{"formula": "β-ZrF4(100)", "case": "reaction ZrCl2* + F* + HCl(g) → ZrCl3* + HF(g) at a top Zr atom (originally bonded to 6 F), 1.54 nm² cell", "xc": "ωB97M-V//r2SCAN+rVV10", "remark": "not checked against measurements; a state may be metastable", "ΔE of ligand uptake [eV]": 0.59}
{"formula": "gaseous Co(allyl)(CO)2", "case": "name: (allyl)dicarbonylcobalt", "xc": "B2GP-PLYP-D3(BJ)//ωB97X-D3(BJ)", "remark": "not checked against measurements; the double hybrid and the other functionals disagree; spin-contaminated", "vertical ionization energy [eV]": 7.96, "IE_ad [eV]": 8.01, "EA_ad [eV]": -0.60}
{"formula": "the reaction N2H4* → 2 NH2* on Rh(111) precovered with 7.9 NH per nm²", "case": "1.01 nm² cell", "xc": "harmonic transition-state theory on rev-vdW-DF2", "remark": "this method missed its lab check on clean surfaces' barriers; the barrier may be too high, as the path starts above the reactants' lowest state; the layer rearranges into a higher form than its reference, and a lower one may exist; any barrier to entering the layer is left out", "log10 γ (reaction probability per gas-phase collision with the surface, no blocking by the layer, 300 °C)": -6.3}
{"formula": "elementary step Mo(NH)Br3* → Mo(NH)Br2* + Br* on β-Mo2N(001) (Mo/N termination)", "xc": "harmonic transition-state theory on RPBE//rev-vdW-DF2", "remark": "the program warned about an electronic state", "log10 of the forward rate constant in s⁻¹ at 200 °C": 10.0, "log10 of the forward rate constant in s⁻¹ at 300 °C": 10.5, "log10 of the forward rate constant in s⁻¹ at 400 °C": 10.8, "log10 kb (s⁻¹ per site, unit coverages) at 300 °C": 11.7}
{"formula": "a (110) superlattice of rutile TiO2 and SiO2", "case": "2 and 2 cation planes in turn, stress-free, space group Pmma, the ideal rutile cell's axes a ≤ b", "xc": "PBEsol on r2SCAN+rVV10 geometries", "remark": "this method missed its lab check", "optical dielectric constant ε_opt (E ∥ a)": 5.31, "ion-clamped dielectric constant along b": 5.31, "high-frequency relative permittivity parallel to the c axis": 6.45}
{"formula": "the aqueous cleavage of the Si-Ge bond of SiH(GeH3)(SiH3)-GeH3 (a cluster model of SiGe) by F⁻", "case": "3 further explicit waters, etchant at 1 mol/L, associative path", "xc": "PBE0-D3(BJ)/SMD//B3LYP-D4", "remark": "this method missed its lab check; the change with temperature is unreliable; ωB97M-V's barriers for Ge and SiGe are far above those from measured etch rates", "base-10 logarithm of the per-bond Eyring rate in s⁻¹ at 80 °C and an etchant concentration of 1 mol L⁻¹": -4.2}
{"formula": "gaseous Mg(OH)(OtBu)⁺", "case": "doublet, cation of: (tert-butoxo)(hydroxo)magnesium", "xc": "ωB97X-D3(BJ)", "distance from the Mg centre to the nearest ligand O atom [Å]": 1.725, "longest Mg–O distance from the central atom to a ligand [Å]": 1.888, "angle between two Mg–O bonds [deg]": 176}
{"formula": "monoclinic HfO2", "case": "Rh in an interstitial position (Rh_i), charge +3", "xc": "r2SCAN", "Bader charge of one O atom 3.4 Å from the defect center [e]": -1.35, "mean QTAIM charge q(O) of 2 atoms 4.1 Å from the centre of the defect [e]": -1.35}
{"formula": "C", "sg": "No. 227", "case": "Ti at a substitutional site (TiC), in its lowest form at each charge", "xc": "HSE06", "ΔEf (q = 0) at a hydrostatic volume change ΔV/V0 = -1.5% [meV]": 493, "ΔEf (q = 0) at a hydrostatic volume change ΔV/V0 = +1.5% [meV]": -484, "formation energy relative to the unstrained crystal at -2% biaxial strain in the (001) plane, most stable orientation, defect charge 0 [meV]": 1141, "formation energy relative to the unstrained crystal at +2% biaxial strain in the (001) plane, most stable orientation, defect charge 0 [meV]": -1150, "change in defect formation energy at -1% strain under uniaxial stress along [110] for charge state 0, most favorable orientation [meV]": 173, "change in defect formation energy at +1% strain under uniaxial stress along [110] for charge state 0, most favorable orientation [meV]": -388}
{"formula": "amorphous In-Ga-Zn-O (In:Ga:Zn = 5:1:3)", "case": "O atom (bonded to 1 Ga and 2 Zn; 2.59 Å from the defect) at interstitial H (charge -1; as H on metal; nearest metals Zn at 1.7 Å, In at 1.8 Å, Zn at 2.6 Å, Zn at 3.1 Å and Ga at 3.2 Å)", "xc": "LAK on r2SCAN geometries", "remark": "such values missed their lab check; a learned potential made the glass; usually not the lowest form at this charge", "¹⁷O quadrupole coupling C_Q (eQV_zz/h) [MHz]": 3.50}
{"formula": "Cl-covered Mo(110) at a coverage of 10.7 Cl atoms/nm², starting from the clean surface", "case": "removal of one surface atom as MoCl4(g), 0.84 nm² cell", "xc": "r2SCAN+rVV10", "remark": "not checked against measurements; an upper bound", "energy of removal at the most favourable site found, using surface ligands where any are needed [eV]": 4.86}
{"formula": "gaseous IrCl3Br⁺", "case": "singlet, cation of: bromotrichloroiridium", "xc": "ωB97X-D3(BJ)", "ZPVE [eV]": 0.129, "lowest harmonic vibrational wavenumber [cm-1]": 64, "maximum harmonic vibrational wavenumber [cm-1]": 465}
{"formula": "methyl-functionalized amorphous SiO2 (model of SiOCH) with 2.8 Si-CH3/nm² and 1.4 OH/nm²", "case": "inhibitor layer of trimethoxy(phenyl)silane (bound by SiPh(OMe)3 + H* → SiC8H11O2* + CH4O), 1.45 nm² cell", "xc": "HSE06-D3(BJ)//r2SCAN+rVV10", "remark": "r2SCAN+rVV10 missed its lab check on layers' densities and losses; another form might fill its gaps; one patch of a glass that a learned potential made; the slab may have a lower form; this layer may not form", "reaction energy per newly adsorbed molecule as the surface density rises from 0 to 0.7 molecules/nm² [eV]": -0.92, "reaction energy per newly adsorbed molecule as the surface density rises from 0.7 to 1.4 molecules/nm² [eV]": 0.33}
{"formula": "free pair of neutral boron and lanthanum atoms", "case": "lowest electronic state found, head-on collision, by centre-of-mass energy", "xc": "scalar-relativistic LDA", "remark": "not checked against measurements", "distance of closest approach at 1000 eV [Å]": 0.4128, "distance of closest approach at 3000 eV [Å]": 0.2607}
{"formula": "gaseous Ru(EtCp)(CO)2", "case": "name: dicarbonyl(ethylcyclopentadienyl)ruthenium", "xc": "ωB97M-V//ωB97X-D3(BJ)", "Ru 4d component of the MO hosting the attached electron after geometry relaxation of the anion [%]": 79, "Ru 5s component of the MO hosting the attached electron after geometry relaxation of the anion [%]": 11, "C 2p component of the MO hosting the attached electron after geometry relaxation of the anion [%]": 6, "root-mean-square orbital radius r_rms of the excess electron (relaxed anion) [Å]": 1.4}
{"formula": "bare Si(100), with buckled dimers (p(2×2)) versus methylated amorphous SiO2 (a model of SiOCH), with 2.8 Si-CH3 and 1.4 OH per nm²", "case": "initial uptake of B2H6 with no inhibitor, precursor at 10 Pa", "xc": "transition-state theory on HSE06-D3(BJ)//r2SCAN+rVV10 (no better than guessing on published processes)", "remark": "r2SCAN+rVV10 missed its lab check on sticking probabilities; first steps on ideal surfaces, not a film's selectivity; one patch of a glass that a learned potential made; the limits are for a further step that takes 1 s or no time; the slab may have a lower form; this approach missed its lab check on selectivity; uptake on bare Si may be too low", "lower bound on log10 of the ratio of the uptake rate on bare Si to that on SiOCH at 400 °C": 6.9, "lower bound on log10 of the ratio of the uptake rate on bare Si to that on SiOCH at 500 °C": 4.3, "lower bound on log10 of the ratio of the uptake rate on bare Si to that on SiOCH at 600 °C": 2.3, "upper bound of log₁₀ of the uptake rate on bare silicon relative to SiOCH at 400 °C": 8.3, "upper bound of log₁₀ of the uptake rate on bare silicon relative to SiOCH at 500 °C": 7.1, "upper bound of log₁₀ of the uptake rate on bare silicon relative to SiOCH at 600 °C": 6.3}